r2SCAN+rVV10 gives the etch step (*N)2(*NH)SiF + CF4(g) → (*N)2SiF2 + *NH(CF3) (CF4 breaking the Si-N back bond (to *NH)) on F/NH-terminated β-Si₃N₄(0001) (6.0 F/nm², 6.0 NH/nm²) (1.50 nm² cell) (remark: not checked against measurements) an energy of adsorption before reaction (negative = favourable) of -0.28 eV, a ΔE (separated reactants → product) of 2.65 eV and an E(product) − E(separated reactants) at the best site found of 2.31 eV.
r²SCAN predicts that an extra Fe atom in OSG (SiCOH) in which one quarter of the bridges are CH₂ (charge 0, mean over cells) (remark: the glass is a bond-switching model) has a Bader charge of Fe in the initial-state minimum before the hop of 1.06 e, a total spin magnetic moment at the initial NEB endpoint of 4 Bohr magnetons, a d_min(Fe–X), X = any atom, migration initial state of 1.62 angstrom and an elastic strain energy of the glass network at the start of migration of 4.93 eV.
r²SCAN predicts that an O atom (bonded to 3 Ga; 3.51 Å from the defect) at interstitial H (charge -1; as H on metal; nearest metals Ga at 1.7 Å, Ga at 1.8 Å, Ga at 2.6 Å, Ga at 2.9 Å and Ga at 3.2 Å) in non-crystalline Ga₂O₃ (remark: such values missed their lab check; a learned potential made the glass; usually not the lowest form at this charge) has a ¹⁷O QCC (C_Q) of 6.38 MHz and an EFG asymmetry parameter η of 0.41.
r2SCAN+rVV10 predicts that HfO₂:Y (Pca2₁, 12.5% cation-site substitution, 3.12% of O sites vacant for charge balance) ((111) film at -2% biaxial strain, one quasi-random Hf28Y4O62 cell, lowest unconstrained path found for polarization reversal in 32 formula units) (remark: not checked against measurements) has an activation barrier for ferroelectric switching of 54.7 meV per formula unit.
transition-state theory on RPBE//r2SCAN+rVV10 gives the etch step (*Si)2(*SiBr)SiBr + Cl2(g) → (*Si)2SiBrCl + *SiBrCl (Cl2 breaking the Si-Si dimer bond) on Si(100)-(2×1), with one Br on each dimer atom (1.18 nm² cell) (remark: r2SCAN+rVV10 missed its lab check on barriers; a lower path may exist) a log10(r/s⁻¹) for barrier crossing per vacant site from the gas at 1 Torr and 25 °C of -26.0, a log10(r/s⁻¹) for barrier crossing per vacant site from the gas at 1 Torr and 250 °C of -13.8 and a log10(r/s⁻¹) for barrier crossing per vacant site from the gas at 1 Torr and 600 °C of -7.1.
HSE06 gives Zn substituting for Hf near the a-HfO₂/a-InGa₃Zn₂O₈ interface (0.1 Å into the amorphous InGa3Zn2O8 from interface 1, at a site bonded to 6 O) (remark: one site in one model; its depth differs with its charge) a net spin magnetic moment in charge state -2 of 0.00 Bohr magnetons, a length of the shortest bond formed by the Zn atom, with O, charge state -2 of 1.816 angstrom and an IAO partial charge on Zn (charge state -2) of 1.48 e.
r2SCAN with semicore states predicts that an O atom (bonded to 3 In and 1 Ga at 1.90 to 2.52 Å) in amorphous indium-gallium oxide (2:1 In:Ga) (defect-free, quenched sample 7) (remark: such values missed their lab check; a learned potential made the glass; the sign means little, as η is near 1) has a ¹⁷O QCC (C_Q) of 3.19 MHz.
HSE06 gives Al on La's site next to N on O's site in hexagonal La2O3 in P-3m1 (charge +2, spin 1/2, on the O site with 4 La at a mean 2.39 Å, about C1 symmetry, nucleus: La with 7 O at 2.33 to 2.82 Å and 1 N at 2.88 Å, 2.88 Å from the atom with the most spin) a Voronoi spin population of the atom of 0.007 electrons, a d contribution to the site's PAW-sphere spin magnetisation of 0.001 electrons and a f-orbital spin population in the atom's PAW sphere of 0.002 electrons.
PBEsol predicts that the band of the S-H stretch of hydrogen-bonded SH2 bonded to Zn (the higher in wavenumber of 2 such; one mode per cell) at the reacting site before the step S-H* + MoO2Cl2 → S-MoO2Cl* + HCl on zinc-blende ZnS(110), with one H2S for each top Zn, a third of them split into SH and H (1.2 nm² cell) has a ν̃_harm of 2057 cm-1.
HISS gives an O vacancy with added H and OH near the interface of nitrided SiO2 on the polar faces of 4H-SiC (0.9 Å into the amorphous SiO2 from interface 1, the Si face, (0001), of 4H-SiC against nitrided SiO2) (remark: one site in one model; a lower structure may be missing; the same calculation in HSE06 missed its lab check) a Fermi level above the 4H-SiC VBM at which charge states +2 and 0 have equal formation energy of 1.39 eV.
rev-vdW-DF2 predicts that adsorbed N₂ on Rh(111) with preadsorbed PF₃ at 3.0 per nm² (1.01 nm² cell) has a nearest surface Rh distance from adsorbate N of 1.93 angstrom and a d(N–N) in the adsorbate of 1.12 angstrom.
r²SCAN gives interstitial O near the interface of amorphous ZrO2 on amorphous Al2O3 (5.3 Å into the amorphous ZrO2 from interface 1, bonded to 1 O + 2 Zr at charge +2, bonded to 3 Zr at charge -2) (remark: one site in one model; a metastable level in HSE06; not converged with the cell's size; its depth differs with its charge; the same calculation in HSE06 missed its lab check) a (0/-1) charge transition level above the VBM of amorphous ZrO₂ of 1.57 eV.
rev-vdW-DF2 predicts that CF₃C(O)CHC(CF)O adsorbate on Al/Cu-terminated θ-phase CuAl₂(101) has a nearest surface Al distance from adsorbate O of 1.80 angstrom, a nearest surface Al distance from adsorbate C of 2.02 angstrom, a nearest surface Cu distance from adsorbate C of 2.22 angstrom, a longest intra-adsorbate O-C bond length of 1.38 angstrom, a longest carbon-carbon bond length in the adsorbate of 1.52 angstrom and a longest intra-adsorbate C-F bond length of 1.39 angstrom.
optB88-vdW//rev-vdW-DF2 gives cyclo[CH(SiI)CHCHCHCH] adsorbed on Si-terminated Mo5Si3(110) (remark: the same calculation in rev-vdW-DF2 missed its lab check; a bond is so stretched that an adsorbate may be little more than its pieces) a formation energy relative to HI(g), SiH₄(g), CH₄(g) and H₂(g) of 3.43 eV.
LAK ΔSCF on r2SCAN geometries predicts that an O atom (bonded to 1 Hf at 2.04 Å and 2 Zr at 2.15 to 2.16 Å; 3.3 Å from the defect's centre; 3.6 Å into the orthorhombic Hf0.5Zr0.5O2 from the electrode's outer plane that the polarization points towards) at an O vacancy (2.0 Å into the orthorhombic Hf0.5Zr0.5O2 from the electrode's outer plane that the polarization points towards) in a stack of orthorhombic Hf₀.₅Zr₀.₅O₂ film between (001)-oriented tungsten electrodes (remark: atoms' shifts narrowly missed their lab check; one small model of the interface; the oxide's binding energies are probably too high) has an O 1s BE (vs. E_F, calibrated to one measured line) of 530.71 eV.
LAK on r2SCAN geometries predicts that Ta-doped cubic SrTiO₃ (Pm-3m) with 3.7% of the Ti sites substituted (6.2×10²⁰ cm⁻³) (periodic array of neutral dopants, at the undoped r2SCAN lattice, no spin-orbit coupling) (remark: not checked against measurements) has a theoretical bandgap of the undoped material of 2.488 eV.